* α-cristobalite SiO2(101) with 4.9 single silanols per nm², reaction O-Hf(NEtMe)3* + H → O-Hf(NEtMe)2* + HNEtMe (ligand's removal by a hydrogen atom; following O-H* + Hf(NEtMe)4 → O-Hf(NEtMe)3* + HNEtMe; the grafted Hf is bonded to one O and one OH of the surface), 1.63 nm² cell: ωB97M-V//r2SCAN+rVV10 (remark: not checked against measurements) ΔE_rxn from the separated reactants to the separated products 0.32 eV